Task: estimate the r²SCAN+U result for Co3OF5 in Pm.
Answer: energy above the convex hull 51 meV atom⁻¹ and volumetric mass density 4.73 g/cm3